{"compound": "Rh₃Cu(11-20) slab", "space_group": "R-3m, no. 166", "system": "4.0 Å thick layer", "method": "BEEF-vdW", "density of states within about 0.2 eV of the Fermi energy [states/eV per atom]": 1.913}
{"compound": "MgY₂Se₃", "system": "(001) film, around 9 Å in thickness, indices relative to the ordered structure's axes, outermost Y exchanged for Sc", "method": "LDA", "density of states within about 0.2 eV of the Fermi energy [states/eV per atom]": 0.681}
{"compound": "HfTiS₂Se₂", "space_group": "C2/m, no. 12", "system": "sheet, 2L", "method": "LDA", "density of states within about 0.2 eV of the Fermi energy [states/eV per atom]": 0.135}
{"compound": "SrCa₂Ga₂(1 0 0) slab", "space_group": "I4/mmm, no. 139", "system": "12.1 Å thick layer", "method": "PBEsol", "density of states within about 0.2 eV of the Fermi energy [states/eV per atom]": 0.959}
{"compound": "Y₃Sc₂(0 0 1) slab", "space_group": "C2/c, no. 15", "system": "8.3 Å thick layer", "method": "PBEsol", "density of states within about 0.2 eV of the Fermi energy [states/eV per atom]": 1.948}
{"compound": "Ca2RuGa3", "space_group": "P63/mmc", "system": "(10-10) surface, 4.7 Å film", "method": "r2SCAN", "density of states within about 0.2 eV of the Fermi energy [states/eV per atom]": 0.669}
{"compound": "Pd₃NiSb₈(0001) slab", "space_group": "R-3, no. 148", "system": "7.4 Å thick layer", "method": "PBEsol", "density of states within about 0.2 eV of the Fermi energy [states/eV per atom]": 0.465}
{"compound": "orthorhombic nickel germanide(1 1 0) slab", "system": "7.2 Å thick layer", "method": "r2SCAN", "density of states within about 0.2 eV of the Fermi energy [states/eV per atom]": 0.515}
{"compound": "Ta₃W(0001) slab", "space_group": "R-3m, no. 166", "system": "4.7 Å thick layer", "method": "HSE06", "density of states within about 0.2 eV of the Fermi energy [states/eV per atom]": 0.868}
{"compound": "TiV", "space_group": "P4/nmm, no. 129", "method": "LDA", "density of states within about 0.2 eV of the Fermi energy [states/eV per atom]": 1.606, "mean carrier speed at the Fermi energy [10⁵ m/s]": 2.847}
{"compound": "TiRh₂", "system": "(010) film, ~8 Å thick, outermost Rh replaced by Ni", "method": "PBEsol", "density of states within about 0.2 eV of the Fermi energy [states/eV per atom]": 0.796}
{"compound": "CaCo₂Si₂(1 0 0) slab", "space_group": "I4/mmm, no. 139", "system": "5.8 Å thick layer", "method": "r2SCAN", "density of states within about 0.2 eV of the Fermi energy [states/eV per atom]": 0.756}
{"compound": "NiO2F", "space_group": "C2221", "method": "r²SCAN+SOC", "remark": "doubtful: a missing or small moment may come from starting with too little spin, or none", "density of states within about 0.2 eV of the Fermi energy [states/eV per atom]": 0.529}
{"compound": "CaMgLaAg(1 1 0) slab", "space_group": "P4mm, no. 99", "system": "5.3 Å thick layer", "method": "r²SCAN+SOC", "density of states within about 0.2 eV of the Fermi energy [states/eV per atom]": 0.858}
{"compound": "Sc₂Ni₃Zn(10-10) slab", "space_group": "P6₃/mmc, no. 194", "system": "8.6 Å thick layer", "method": "optB88-vdW", "density of states within about 0.2 eV of the Fermi energy [states/eV per atom]": 0.787}
{"compound": "HfTi3Pd2", "space_group": "P4mm", "system": "(110) surface, 4.4 Å film", "method": "r²SCAN+rVV10", "density of states within about 0.2 eV of the Fermi energy [states/eV per atom]": 1.234}
{"compound": "MgScNi(10-10) slab", "space_group": "P-62m, no. 189", "system": "12.1 Å thick layer", "method": "HSE06", "density of states within about 0.2 eV of the Fermi energy [states/eV per atom]": 0.623}
{"compound": "hafnium disilicide", "space_group": "P6₂22, no. 180", "method": "PBEsol", "density of states within about 0.2 eV of the Fermi energy [states/eV per atom]": 0.353}
{"compound": "TaNbN(0 0 1) slab", "space_group": "P2₁/m, no. 11", "system": "10.8 Å thick layer", "method": "PBEsol", "density of states within about 0.2 eV of the Fermi energy [states/eV per atom]": 0.722}
{"compound": "BaRh2In", "space_group": "P63/mmc", "system": "(10-10) surface, 4.0 Å film", "method": "HSE06", "remark": "doubtful", "density of states within about 0.2 eV of the Fermi energy [states/eV per atom]": 0.823}
{"compound": "PtNiCu₃(0 1 0) slab", "space_group": "Imm2, no. 44", "system": "3.5 Å thick layer", "method": "PBEsol", "density of states within about 0.2 eV of the Fermi energy [states/eV per atom]": 1.105, "near-EF spin polarization [%]": -44.94, "highest spin moment of any atom [μ_B]": 0.442}
{"compound": "TaSiTe", "space_group": "P4/nmm, no. 129", "method": "HSE06+D3(BJ)", "density of states within about 0.2 eV of the Fermi energy [states/eV per atom]": 0.327}
{"compound": "FePdAl₂(1 1 0) slab", "space_group": "P4/mmm, no. 123", "system": "8.3 Å thick layer", "method": "AM05", "density of states within about 0.2 eV of the Fermi energy [states/eV per atom]": 0.741, "near-EF spin polarization [%]": -36.42, "highest spin moment of any atom [μ_B]": 1.613}
{"compound": "Ti₄NbN₄", "space_group": "I4/m, no. 87", "method": "HSE03", "density of states within about 0.2 eV of the Fermi energy [states/eV per atom]": 0.371}